Computed values

bare Mo(110), Cl atom (bonded to Si, and to Mo of the surface; one of 2 alike) of intact adsorbed SiMeCl3, coverage 0.89 per nm² by r2SCAN ΔSCF on r2SCAN+rVV10 geometries (remark: its lab check passed, but had no case like this; at best metastable, as a reacted form is lower) => Cl 2p3/2 binding energy (referenced to the Fermi level, calibrated to one measured line) 200.68 eV
cubic ordered AlSb0.75As0.25 in P-43m, No. 215, substitutional Sr on the Al site (Sr_Al), alloy with an ordered atomic arrangement by HSE06 (remark: not checked against measurements) => highest thermodynamically stable charge state 0.00 e, lowest stable defect charge state -1 e
substrate-free HfO2 film 6 cation layers thick, cut parallel to the (100) plane of the antipolar Pbca crystal, hkl for a 10.0 × 5.2 × 5.0 Å cell, ε_biax = -3%, bare by LDA on r2SCAN+rVV10 geometries (remark: not checked against measurements; it may have no barrier to the lower form; only metastable) => abs. face-to-face vacuum-level offset 0.04 eV
α-quartz SiO2(10-10) with 7.6 vicinal silanols per nm², band of the bend of OH bonded to Si (6 modes per cell) at the reacting site before the step O-H* + HfCl4 → O-HfCl3* + HCl, cell area 1.3 nm² by PBEsol (remark: such values missed their lab check in r2SCAN+rVV10) => mean harmonic wavenumber weighted by IR intensity 1047 cm⁻¹
reaction Ru(hfac)2(CO)2* → Ru(hfac)2(CO)* + CO* on Ru(0001) precovered with 23.9 B per nm², 1.59 nm² cell, hfac: hexafluoroacetylacetonate by harmonic transition-state theory on optB88-vdW//rev-vdW-DF2 (remark: the same calculation in rev-vdW-DF2 missed its lab check on clean surfaces' barriers; the barrier may be too high, as the path starts above the reactants' lowest state; the search may have missed a lower arrangement of the layer; may be too fast, as any rise to the separated fragments isn't counted) => log10 of the rate constant of the forward reaction in s⁻¹ at 200 °C -2.1, log10 of the rate constant of the forward reaction in s⁻¹ at 300 °C 0.6, log10 of the rate constant of the forward reaction in s⁻¹ at 400 °C 2.4, log10 of the probability of reaction per surface impingement from the gas at 300 °C -7.8
hexagonal TaN in P-62m, No. 189, vacancy-mediated migration of Mg, replacing tantalum, with a tantalum-site vacancy as its partner by PBEsol on r2SCAN geometries (remark: not checked against measurements; activation energies built on it missed their lab check) => E_m in the (001) plane 4.04 eV, upper bound on the 3D migration barrier 4.26 eV, energy of the highest solute–vacancy exchange transition state above the lowest-energy solute–vacancy pair 1.61 eV
gas-phase insertion pathway from CuI + SiCl2 to Cu(SiCl2I) by ωB97X-D3(BJ) => entropy of the singlet transition state for step 2 of 2 relative to the separated reactants at 298 K and 1 bar -162.4 J/(mol K), zero-point vibrational energy (ZPVE) of the transition state relative to the separated reactants for singlet step 2 of 2 4.2 kJ/mol
4H-SiC in P6_3mc, No. 186, Mg–F defect pair (Mg_Si–F_i), 4H polytype, charge +1, C1 but nearly Cs symmetry, local vibrational mode: the highest of 5, mostly of atoms other than the defect's F and Mg, in a phonon gap by PBEsol at r2SCAN's lattice (remark: its lab check passed, but had no case like this; the ground state's spin is unsure) => vibrational frequency in the harmonic approximation 679 cm⁻¹
a Si vacancy with added 3 H near the interface of Si3N4 on Si(001), 1.2 Å into the Si from interface 1 by r²SCAN (remark: one site in one model; a nearby site is lower; a lower state of another sort isn't counted; includes a wider rearrangement of the stack; its depth differs with its charge; the same calculation in HSE06 missed its lab check) => E_t − E_v (+1/0), Si 0.05 eV
zinc-blende GaP in F-43m, Mg on Ga's site next to a vacancy of P, charge +2, atom: Ga with 3 P at 2.29 to 2.30 Å, 2.9 Å from the defect by HSE06 ΔSCF on r2SCAN geometries (remark: such values missed their lab check, which had only other elements; one k-point can split like atoms by about 0.3 eV) => Ga 2p core-level shift (CLS) referenced to the ideal bulk crystal 1.26 eV
amorphous Si2N2O with 1.7 NH2, 3.4 OH and 3.4 NH per nm², reaction NH2* + MeOH → OMe* + NH3 (surface group's replacement), 1.18 nm² supercell by transition-state theory on r2SCAN+rVV10 (remark: not checked against measurements; its edge-sharing tetrahedra may be unusually reactive; one patch of a glass that a learned potential made) => log10 of the gas-surface reaction rate per available site (s⁻¹) at a reactant partial pressure of 1 Torr and 100 °C -2.9, log10 of the gas-surface reaction rate per available site (s⁻¹) at a reactant partial pressure of 1 Torr and 200 °C -2.0, log10 of the gas-surface reaction rate per available site (s⁻¹) at a reactant partial pressure of 1 Torr and 300 °C -1.5, log10 of the gas-surface reaction rate per available site (s⁻¹) at a reactant partial pressure of 1 Torr and 400 °C -1.0
gaseous Ti(SiMe3)(OMe)3, name: trimethoxo(trimethylsilyl)titanium by ωB97M-V//ωB97X-D3(BJ) (remark: not checked against measurements) => IE_v 7.65 eV, adiabatic IP (cation undergoes rearrangement) 5.22 eV, EA (adiabatic) 0.73 eV, VDE of the anion 1.61 eV
clean (111) surface of silver, etch step CH3F(g) → CH3 (on 2 Ag) + F (on 3 Ag) (CH3F breaking its C-F bond), 1.15 nm² surface cell by transition-state theory on RPBE//r2SCAN+rVV10 (remark: not checked against measurements) => base-10 logarithm of the forward rate per unoccupied site in s⁻¹, from the gas at 1 Torr, 25 °C -25.0, base-10 logarithm of the forward rate per unoccupied site in s⁻¹, from the gas at 1 Torr, 250 °C -12.3, base-10 logarithm of the forward rate per unoccupied site in s⁻¹, from the gas at 1 Torr, 600 °C -5.3
hydroxylated α-Al2O3(0001) surface with 15.3 bridging OH groups per nm², adsorbed product of the step (O)2AlCl* + H2O → (O)2Al(OH)* + HCl (earlier: AlCl3 monomer binds at O-H and loses Cl as HCl, then the grafted group loses Cl as HCl to another O-H), θ = 0.73 nm⁻² by r2SCAN on r2SCAN+rVV10 geometries (remark: the product may have lower forms) => ΔVL on adsorption with respect to the adsorbate-free substrate 0.59 eV
adsorbate-free Pt(111), reaction AlMe3 → AlMe2* + Me* (dissociative adsorption), 1.07 nm² surface cell by r2SCAN+rVV10 (remark: this method missed its lab check on barriers; a higher saddle may lie on the way; its electronic state is in doubt; other bonds change too; the saddle covers only a later part of the step) => E_a (relative to the path's starting point) 0.05 eV, transition-state energy relative to the separated reactants -3.01 eV
zinc blende BP, Al interstitial (Al_i), q = +2, 1 unpaired spin, without phonon-carrier scattering by HSE06 (partly with r2SCAN force constants) + T-matrix and Boltzmann transport (remark: the same calculation in r2SCAN missed its lab check on dopants that give free carriers; leaves out scattering by the defect's spin or reorientation; from a small supercell, whose images affect the defect strongly; the force constants are rough) => lattice thermal conductivity (LTC) with 1 × 10^17 defects/cm^3 at T = 300 K 534 W/m·K, lattice component of the thermal conductivity at 300 K with 1 × 10¹⁸ defects per cm³ 521 W/m·K, phonon thermal conductivity at 300 K and a defect density of 1 × 10¹⁹ cm⁻³ 435 W/m·K, phononic thermal conductivity at 300 K with 1 × 10²⁰ defects per cubic centimeter 237 W/m·K, phononic thermal conductivity at 300 K with 1 × 10²¹ defects per cubic centimetre 97.2 W/m·K